Simulation summary

When the sodium manganese bismuth oxide Na3Mn2BiO6 [C2] ((001) plane strained biaxially by +2.25%, remaining dimensions unchanged) is calculated with PBEsol, the largest spin moment on one atom is 3.485 μB, the energy relative to the unstrained cell is 8.726 meV/atom and the mean in-plane stress, positive in tension is 5.205 GPa.
When the barium iridium scandium oxide Ba2IrScO6 [Fm-3m] is calculated with LDA (remark: doubtful: a missing or small moment may come from starting with too little spin, or none), the largest spin moment on one atom is 0.000 μB.